Simulation summary

Formula, Space group, Theory, Remark, Formation enthalpy [eV per atom]
LaPtPdIn, P63mc, HSE06, doubtful: it includes the strain energy of another functional's geometry, -1.04